At the PBEsol level, monoclinic K2Te5 [No. 12] shows a calculated band gap of 0.00 eV.
At the HSE06 level, rhombohedral Ti3NbC2N2 [No. 160] (uniaxial strain ∥ [11-20]: -3%) shows a calculated band gap of 0.00 eV.
According to AM05, orthorhombic lithium trisilicate [No. 57] (uniaxial strain ∥ [100]: +1.6%) has a calculated band gap of 5.49 eV.
At the HSE06 level, Ru2FeAl [Fm-3m] (remark: not the ground state) shows a calculated band gap of 0.00 eV.
According to r2SCAN+D3(BJ), triclinic C10H8Br2Cl2N2Pt [No. 2] (external pressure of 1 GPa) has a calculated band gap of 2.18 eV.
At the HSE06 level, cubic SnSi5N8 [No. 216] shows a calculated band gap of 4.73 eV.
At the r²SCAN level, trigonal Sc2AuGa3 [No. 156] ([0001]–[11-20] shear strain: +1.8%) shows a calculated band gap of 0.00 eV.
According to DD-r2SCANH, orthorhombic AsOF [No. 62] has a calculated band gap of 6.34 eV.